compound  system  theory  remark  result
neutral P atom interacting with a neutral V atom in vacuum  lowest-energy state found, zero impact parameter, as a function of c.m. collision energy  scalar-relativistic CCSD(T)  not checked against measurements  closest-approach distance at 3000 eV 0.2955 Å
neutral Ru atom interacting with a neutral Pd atom in vacuum  lowest-energy state found, zero impact parameter, as a function of c.m. collision energy  scalar-relativistic LDA  not checked against measurements  closest-approach distance at 1000 eV 0.692 Å; closest-approach distance at 3000 eV 0.4938 Å
an isolated pair of neutral Tc and Ir atoms  lowest electronic state found, head-on collision, by centre-of-mass energy  scalar-relativistic LDA  not checked against measurements; lacks spin-orbit coupling, which matters here  closest-approach distance at 1 eV 1.639 Å; closest-approach distance at 3 eV 1.601 Å; closest-approach distance at 10 eV 1.509 Å; closest-approach distance at 30 eV 1.368 Å; closest-approach distance at 100 eV 1.161 Å
neutral Zn atom interacting with a neutral Rh atom in vacuum  lowest-energy state found, zero impact parameter, as a function of c.m. collision energy  scalar-relativistic Hartree-Fock  not checked against measurements  closest-approach distance at 1 eV 2.161 Å; closest-approach distance at 3 eV 1.920 Å; closest-approach distance at 10 eV 1.629 Å; closest-approach distance at 30 eV 1.362 Å; closest-approach distance at 100 eV 1.078 Å; closest-approach distance at 300 eV 0.836 Å